* C18H16N4O (#15): r2SCAN+rVV10 shifted to the HSE06 gap refractive index extrapolated to infinite wavelength 1.86, ion-clamped dielectric constant 3.46, refractive index n (λ = 589 nm) 1.95, Δn (long-wavelength limit) 0.475, birefringence at 589 nm 0.600, constringence 12
* C18H34N4O10U (#2): r2SCAN+rVV10 shifted to the HSE06 gap principal refractive index at 589 nm (27° from a) 1.60, RI at 589 nm (45° from the c axis) 1.65, n(589 nm) at 43° from the b axis 1.72
* SnN2S2 (#12): r2SCAN+rVV10 slope of Eg versus pressure 19.5 meV/GPa, calculated V(dE_g/dV) -0.23 eV, calculated rate of change of the minimum vertical gap with the natural logarithm of volume -0.46 eV, incompressibility K 11.8 GPa
* LaMg5Ni (Cmcm): r2SCAN absorptive part of the interband relative permittivity at 0.5 eV 82, absorptive part of the interband relative permittivity at 0.75 eV 75, absorptive part of the interband relative permittivity at 1 eV 47, absorptive part of the interband relative permittivity at 1.25 eV 45, absorptive part of the interband relative permittivity at 1.5 eV 34, absorptive part of the interband relative permittivity at 2 eV 21
* LuCu2Si2 (#139): r2SCAN modulus of rigidity 79.2 GPa, E 197 GPa, ν 0.25, crystallographic density Dx 7.92 g cm⁻³, incompressibility K 128 GPa, elastic anisotropy index Aᵁ 0.15
* C20H10ClFN2O (#2): r2SCAN + SOC spin splitting ΔEVB 0.00 meV, valence-band spin-splitting strength αv 0.00 eV Å, conduction band spin-splitting energy 0.00 meV, k-linear conduction-band spin-splitting coefficient 0.00 eV Å
* Hf3ZrN4 (P63/mmc): r2SCAN PDOS(EF) of hafnium 5d orbitals per eV per atom of Hf 0.36, PDOS(EF) of zirconium 4d orbitals per eV per atom of Zr 0.21, PDOS(EF) of nitrogen 2p orbitals per eV per atom of N 0.073
* Ba2AlBi2 (#72): r2SCAN+rVV10 avg. Bader charge (Ba) 1.23 e, avg. Bader charge (Al) 0.66 e, avg. Bader charge (Bi) -1.56 e
* ZrAs2Se (#99): r2SCAN+rVV10 per-atom electron population of the occupied Zr(4d) states 2.9, per-atom electron population of the occupied As(4s) states 1.7, centroid of the occupied As 4s PDOS (EF = 0) -10.61 eV, per-atom electron population of the occupied As(4p) states 3.3, per-atom electron population of the occupied Se(4p) states 4.6, centroid of the occupied Se 4p PDOS (EF = 0) -3.25 eV
* NbRh (#51): r2SCAN formation energy from the elements -0.43 eV/atom
* Na4PbGe2S6 (C2): r2SCAN electron band mass 0.59 m_0
* BaAl4O7 (Pmn21): r2SCAN effective mass of holes in the c direction 4.4 m_0, mh* along b 18 m_0, a-axis hole mass mh,a 18 m_0
* CaNiSc4O8 (#160): HSE06 calculated bandgap energy 5.32 eV
* ordered Zr0.5Ti1.5Ru (#123), 99Ru Mössbauer spectrum: r2SCAN Ru isomer shift relative to Ru metal 0.04 mm/s, electric quadrupole interaction parameter eQV_zz for ruthenium -0.02 mm/s
* Cs3SrIn3I8 (#166): r2SCAN+rVV10 avg. Bader charge (Cs) 0.81 e, avg. Bader charge (Sr) 1.54 e, avg. Bader charge (In) 0.65 e, avg. Bader charge (I) -0.74 e
* MgIn4Sn4 (#139): r2SCAN absorptive part of the interband relative permittivity at 0.5 eV 246, absorptive part of the interband relative permittivity at 0.75 eV 126, absorptive part of the interband relative permittivity at 1 eV 80, absorptive part of the interband relative permittivity at 1.25 eV 54, absorptive part of the interband relative permittivity at 1.5 eV 36, absorptive part of the interband relative permittivity at 2 eV 23
* Tl3Er2SbS6 (#12): r2SCAN+rVV10 effective mass of holes at 7° to the ab-plane normal 0.35 m_0, hole effective mass perpendicular to that direction 0.66 m_0
* Rh3CuB2 (#72): r2SCAN Cu–B nearest-neighbor distance 2.13 Å, Rh–B nearest-neighbor distance 2.14 Å
* MgMo2Rh3 (P4/mmm): r2SCAN stiffness coefficient c11 421 GPa, stiffness coefficient c12 85.3 GPa, stiffness coefficient c13 146 GPa, stiffness coefficient c33 273 GPa, stiffness coefficient c44 135 GPa, stiffness coefficient c66 71.3 GPa
* C3H4KN7O (#4): r2SCAN+rVV10 valence-band density-of-states effective mass 8.1 m_0, Nv at 300 K 5.8e+20 cm⁻³, energy spacing of the two uppermost valence bands 0.00 eV
* Ni3GaTe2 (P63/mmc): r2SCAN+rVV10 modulus of rigidity 29.4 GPa, E 75.2 GPa, ν 0.28, crystallographic density Dx 7.68 g cm⁻³, incompressibility K 45.3 GPa, elastic anisotropy index Aᵁ 2.3
* Y2ScPd3 (P-3m1): r2SCAN avg. Bader charge (Y) 1.66 e, avg. Bader charge (Sc) 1.57 e, avg. Bader charge (Pd) -1.63 e
* Ba2Cu2ThSe5 (C2/m): r2SCAN+rVV10 stiffness coefficient c11 69.5 GPa, stiffness coefficient c12 37.9 GPa, stiffness coefficient c13 37.7 GPa, stiffness coefficient c22 104 GPa, stiffness coefficient c23 21.3 GPa, stiffness coefficient c33 83.6 GPa
* La8Ga2Si (#12): r2SCAN ωp 2.16 eV, RMS Fermi velocity 2.43 ×10⁵ m/s, bulk resistivity × electron mean free path 27.9 ×10⁻¹⁶ Ω m², lowest Drude plasma frequency 2.03 eV, maximum plasma energy ħω_p 2.37 eV, electrical resistivity times electron mean free path (ρ·λ) for transport along the best axis 25.2 ×10⁻¹⁶ Ω m²